DFT results

amorphous HfO2 with 6.7 OH per nm², reaction O-H* + GaMe3 → O-GaMe2* + CH4 (GaMe3 = trimethylgallium) at a full inhibitor layer of (dimethylamino)trimethylsilane (bound by SiMe3(NMe2) + H* → SiC3H9* + C2H7N; 2.5 per nm²), less one molecule per cell,, 1.19 nm² cell, gas at 10 Pa by transition-state theory on r2SCAN+rVV10 (remark: not checked against measurements; one patch of a glass that a learned potential made; with estimated vibrations) => Arrhenius activation energy for reaction from the adsorbed state (250 °C) 0.32 eV, log10 of the prefactor of the reaction from the adsorbed state in s⁻¹ at 250 °C 13.1, log10 of the forward rate constant from the adsorbed state (s⁻¹) at 250 °C 10.0, log10(k_rev/s⁻¹) at 250 °C -6.2, kB T² d ln k_des/dT for the gaseous product at 250 °C 0.15 eV, log10 of the frequency factor for desorption of the gaseous product in s⁻¹ at 250 °C 12.6
α-cristobalite SiO2(101) with 4.9 Cl per nm², reaction MoCl5 → MoCl4(Cl)* + Cl* (in which the surface's Si-Cl bond parts, with what it took from the surface in brackets), 1.63 nm² cell, gas at 10 Pa by transition-state theory on optB88-vdW//r2SCAN+rVV10 (remark: r2SCAN+rVV10 missed its lab check on sticking probabilities) => Arrhenius activation energy for reaction from the adsorbed state (250 °C) 1.34 eV, log10 of the forward rate constant from the adsorbed state (s⁻¹) at 250 °C -1.2, log10(k_rev/s⁻¹) at 250 °C -1.5, log10 of the forward turnover frequency in s⁻¹ at 250 °C, neglecting the reverse reaction -10.0
clean W(110) surface, reaction HfCl4 → HfCl4* (between the inhibitors) at a full inhibitor layer of (dimethylamino)trimethylsilane (bound by SiMe3(NMe2) → SiC5H14N* + ½ H2; 2.0 per nm²), 1.48 nm² cell, gas at 10 Pa by transition-state theory on rev-vdW-DF2//r2SCAN+rVV10 (remark: not checked against measurements; from a constrained structure, not a true saddle; the inhibitors move aside, over an unknown barrier; the top may be a constrained point on the way into the layer; with estimated vibrations) => Arrhenius activation energy for reaction from the adsorbed state (250 °C) 0.45 eV
TiN(100) (clean surface), reaction Ru(EtCp)(NC4H4) → C11H12NRu* + H* (by C-H scission, on the surface's metal atoms; Ru(EtCp)(NC4H4) = (ethylcyclopentadienyl)(pyrrolyl)ruthenium) at a full inhibitor layer of bis(dimethylamino)dimethylsilane (bound by SiMe2(NMe2)2 → SiC4H12N* + C2H6N*; 1.1 per nm²), less one molecule per cell,, 1.78 nm² cell, gas at 10 Pa by transition-state theory on r2SCAN+rVV10 (remark: not checked against measurements; with estimated vibrations) => Arrhenius activation energy for reaction from the adsorbed state (250 °C) 1.82 eV, log10 of the prefactor of the reaction from the adsorbed state in s⁻¹ at 250 °C 13.1, log10 of the forward rate constant from the adsorbed state (s⁻¹) at 250 °C -4.4, log10 of the reactive sticking coefficient at 250 °C 0.0
clean Ru(0001) surface, reaction HfCp(NMe2)3 → C11H22HfN3* + H* (by C-H scission; HfCp(NMe2)3 = (cyclopentadienyl)tris(dimethylamido)hafnium) at a full inhibitor layer of butyl(dimethylamino)dimethylsilane (bound by SiMe2(nBu)(NMe2) → SiC8H20N* + ½ H2; 1.9 per nm²), 1.57 nm² cell, gas at 10 Pa by transition-state theory on r2SCAN+rVV10 (remark: not checked against measurements; the inhibitors move aside, over an unknown barrier; with estimated vibrations) => Arrhenius activation energy for reaction from the adsorbed state (250 °C) 1.14 eV, log10 of the prefactor of the reaction from the adsorbed state in s⁻¹ at 250 °C 8.4, log10 of the forward rate constant from the adsorbed state (s⁻¹) at 250 °C -2.7, log10 of the reactive sticking coefficient at 250 °C -15.4
bare NiAl(110), reaction Ru(EtCp)2 → C14H17Ru* + H* (by C-H scission; Ru(EtCp)2 = bis(ethylcyclopentadienyl)ruthenium) at a full inhibitor layer of butanethiol (bound by BuSH → C4H9S* + ½ H2; 6.5 per nm²), less one molecule per cell,, 0.92 nm² cell, gas at 10 Pa by transition-state theory on optB88-vdW//r2SCAN+rVV10 (remark: not checked against measurements; a higher saddle may lie on the way; a lower path may exist; the reference layer relaxed to a lower form; with estimated vibrations) => Arrhenius activation energy for reaction from the adsorbed state (250 °C) 3.89 eV, log10 of the forward rate constant from the adsorbed state (s⁻¹) at 250 °C -23.5, log10(k_rev/s⁻¹) at 250 °C 2.8, log10 of the reactive sticking coefficient at 250 °C -32.8
clean Cu(111) surface, reaction Ru(EtCp)2 → Ru(EtCp)* + EtCp* (Ru(EtCp)2 = bis(ethylcyclopentadienyl)ruthenium) at a full inhibitor layer of imidazole (bound by imidazole → C3H3N2* + ½ H2; 6.1 per nm²), 1.48 nm² cell, gas at 10 Pa by transition-state theory on optB88-vdW//r2SCAN+rVV10 (remark: not checked against measurements; a surface atom is drawn up, over an unknown barrier; from a constrained structure, not a true saddle; with estimated vibrations) => Arrhenius activation energy for reaction from the adsorbed state (250 °C) 4.13 eV, log10 of the forward rate constant from the adsorbed state (s⁻¹) at 250 °C -25.9, log10 of the reactive sticking coefficient at 250 °C -37.1
Si0.5Ge0.5(100)(2×1) at 1 ML H coverage (one H on each dimer atom), reaction Ge-H* + SiH3Cl → Ge-Cl* + SiH4, 1.22 nm² cell, gas at 10 Pa by transition-state theory on r2SCAN+rVV10 (remark: this method missed its lab check on sticking probabilities; one random arrangement of the alloy) => Arrhenius activation energy for reaction from the adsorbed state (250 °C) 1.57 eV, log10 of the prefactor of the reaction from the adsorbed state in s⁻¹ at 250 °C 12.4, log10 of the forward rate constant from the adsorbed state (s⁻¹) at 250 °C -2.7, log10(k_rev/s⁻¹) at 250 °C -1.6, log10 of the reactive sticking coefficient at 250 °C -16.4
wurtzite CoO(0001) with 5.7 bridging OH per nm² (a model of native cobalt oxide), reaction Mo(C6H6)2 → Mo(C6H6)* + C6H6, 1.40 nm² cell, gas at 10 Pa by transition-state theory on HSE06-D3(BJ)//r2SCAN+rVV10 (remark: r2SCAN+rVV10 missed its lab check on sticking probabilities; a lower path may exist) => Arrhenius activation energy for reaction from the adsorbed state (250 °C) 1.06 eV, log10 of the forward rate constant from the adsorbed state (s⁻¹) at 250 °C 2.7, log10(k_rev/s⁻¹) at 250 °C 10.7
amorphous TiO2 with 4.1 OH per nm², carrying the product of O-H* + Ru(dmpd)2 → O-Ru(dmpd)* + Hdmpd, reaction Ru(dmpd)* + H2 → RuH(dmpd)* + H* (with that H on an atom that held the fragment), 1.46 nm² cell, gas at 10 Pa by transition-state theory on rev-vdW-DF2//r2SCAN+rVV10 (remark: not checked against measurements; one patch of a glass that a learned potential made; the precursor's own reaction is doubtful) => Arrhenius activation energy for reaction from the adsorbed state (250 °C) 0.49 eV, log10 of the forward rate constant from the adsorbed state (s⁻¹) at 250 °C 8.0, log10(k_rev/s⁻¹) at 250 °C 7.3, log10 of the forward turnover frequency in s⁻¹ at 250 °C, neglecting the reverse reaction 0.4
clean Mo(110) surface, reaction Ru(cymene)(chd) → C16H21Ru* + H* (by C-H scission; Ru(cymene)(chd) = (1,3-cyclohexadiene)(p-cymene)ruthenium), 1.12 nm² cell, gas at 10 Pa by transition-state theory on r2SCAN+rVV10 (remark: this method missed its lab check on sticking probabilities; crowded by its periodic images; the adsorbed molecule has a nearly broken bond) => Arrhenius activation energy for reaction from the adsorbed state (250 °C) 1.65 eV, log10 of the prefactor of the reaction from the adsorbed state in s⁻¹ at 250 °C 12.8, log10 of the forward rate constant from the adsorbed state (s⁻¹) at 250 °C -3.1
hydrogen-terminated silicon (110) surface with one H atom on each topmost Si, reaction Si-H* + Ru(tmm)(CO)3 → Si-Ru(CO)3(tmm·H)* (Ru(tmm)(CO)3 = tricarbonyl(trimethylenemethane)ruthenium), 1.25 nm² cell, gas at 10 Pa by transition-state theory on ωB97M-V//r2SCAN+rVV10 (remark: r2SCAN+rVV10 missed its lab check on sticking probabilities; from a constrained structure, not a true saddle; with estimated vibrations) => Arrhenius activation energy for reaction from the adsorbed state (250 °C) 2.00 eV, log10 of the forward rate constant from the adsorbed state (s⁻¹) at 250 °C -6.2, log10(k_rev/s⁻¹) at 250 °C -1.0, log10 of the forward turnover frequency in s⁻¹ at 250 °C, neglecting the reverse reaction -15.6
amorphous Si3N4 with 4.3 NH2 and 4.3 NH per nm², reaction N-H* + Hf(NMe2)4 → N-Hf(NMe2)3* + HNMe2 (Hf(NMe2)4 = tetrakis(dimethylamido)hafnium) at a full inhibitor layer of benzoic acid (bound by PhCOOH + NH2* → C7H5O2* + NH3; 4.3 per nm²), less one molecule per cell,, 1.16 nm² cell, gas at 10 Pa by transition-state theory on rev-vdW-DF2//r2SCAN+rVV10 (remark: not checked against measurements; a higher saddle may lie on the way; its edge-sharing tetrahedra may be unusually reactive; one patch of a glass that a learned potential made; the slab has a lower form; with estimated vibrations) => Arrhenius activation energy for reaction from the adsorbed state (250 °C) 3.97 eV, log10 of the forward rate constant from the adsorbed state (s⁻¹) at 250 °C -29.7, log10(k_rev/s⁻¹) at 250 °C 8.4, log10 of the reactive sticking coefficient at 250 °C -43.6
amorphous WO3 with 4.1 OH per nm² (a model of tungsten's native oxide), carrying the product of O-H* + Ru(dmbd)(CO)3 → O-Ru(CO)3(dmbd·H)*, reaction Ru(CO)3(dmbd·H)* + H2 → RuH(CO)3* + dmbd·H2, 1.46 nm² cell, gas at 10 Pa by transition-state theory on HSE06-D3(BJ)//r2SCAN+rVV10 (remark: not checked against measurements; a higher saddle may lie on the way; one patch of a glass that a learned potential made) => Arrhenius activation energy for reaction from the adsorbed state (250 °C) 0.93 eV, log10 of the forward rate constant from the adsorbed state (s⁻¹) at 250 °C 3.1, log10(k_rev/s⁻¹) at 250 °C 6.3, log10 of the reactive sticking coefficient at 250 °C -9.4
wurtzite ZnO(0001) surface hydroxylated with 5.6 OH/nm² at bridging sites, reaction O-H* + RuCp2 → O-Ru(C5H5)* + CpH (RuCp2 = bis(cyclopentadienyl)ruthenium), 1.08 nm² cell, gas at 10 Pa by transition-state theory on optB88-vdW//r2SCAN+rVV10 (remark: r2SCAN+rVV10 missed its lab check on sticking probabilities; the polar slab has an unscreened field) => Arrhenius activation energy for reaction from the adsorbed state (250 °C) 1.56 eV, log10 of the forward rate constant from the adsorbed state (s⁻¹) at 250 °C -3.5, log10(k_rev/s⁻¹) at 250 °C 8.6, log10 of the reactive sticking coefficient at 250 °C -13.0
amorphous Al2O3 with 7.2 OH/nm², reaction butanal → butanal* (bound by its C and its O, with one of the surface's OH pulled off it and onto the C in the product's settled form), 1.11 nm² cell, gas at 10 Pa by transition-state theory on HSE06-D3(BJ)//r2SCAN+rVV10 (remark: r2SCAN+rVV10 missed its lab check on sticking probabilities; includes a surface proton's move; one patch of a glass that a learned potential made; the slab has a lower form) => Arrhenius activation energy for reaction from the adsorbed state (250 °C) 1.40 eV, log10 of the forward rate constant from the adsorbed state (s⁻¹) at 250 °C -1.8, log10 of the forward turnover frequency in s⁻¹ at 250 °C, neglecting the reverse reaction -5.5
(0001) facet of hexagonal La2O3 bearing 10.0 hydroxyl (OH) groups per square nanometer, reaction MoF6 → MoF5* + F*, 1.20 nm² cell, gas at 10 Pa by transition-state theory on HSE06-D3(BJ)//r2SCAN+rVV10 (remark: r2SCAN+rVV10 missed its lab check on sticking probabilities; includes a surface proton's move; other bonds change too; the slab has a lower form; the surface has many forms, and lower ones may exist) => Arrhenius activation energy for reaction from the adsorbed state (250 °C) 0.92 eV, log10 of the forward rate constant from the adsorbed state (s⁻¹) at 250 °C 5.7, log10 of the forward turnover frequency in s⁻¹ at 250 °C, neglecting the reverse reaction 4.2